Computed values

formula	space group	case	functional	remark	result
monoclinic aluminum niobate	-	Fe at the Al position, with 12.5% iron	r2SCAN	-	net spin moment of the cell 5 μB; largest spin moment on one atom 3.994 μB
triclinic Ag3MnP2O8	P-1, triclinic	neutral O interstitial, cell size N_atoms = 42	PBEsol+U	doubtful: the run may have ended in a false, metastable or unconverged electronic or spin state	net spin moment of the cell 14 μB
monoclinic Ca7CuPt2O12	C2, monoclinic	Cl at the O position (site 3 of 6), 1-in-24 replacement	r2SCAN	-	net spin moment of the cell 1 μB; largest spin moment on one atom 0.624 μB
trigonal zirconium molybdate	P-3m1, trigonal	Au at the Mo position, with 16.7% gold	rev-vdW-DF2	-	net spin moment of the cell 1 μB; largest spin moment on one atom 0.272 μB
ilmenite-type nickel titanate	-	Mo at the Ti position, with 12.5% molybdenum	MS1	not the ground state; doubtful	net spin moment of the cell 14 μB; largest spin moment on one atom 1.668 μB
monoclinic Zn2V3O8	C2/m, monoclinic	neutral vanadium-on-Zn antisite, cell size N_atoms = 26	r2SCAN+D3(BJ)-ATM	-	net spin moment of the cell 9 μB; largest spin moment on one atom 1.178 μB
In3GaAl3P7	Cm	neutral P vacancy (site 1 of 7), 42-atom cell	HSE06	doubtful	net spin moment of the cell 1 μB
stishovite (silica)	P4_2/mnm, tetragonal	As at the Si position, 1-in-8 replacement	PBEsol	doubtful	net spin moment of the cell 0.500 μB; largest spin moment on one atom 0.131 μB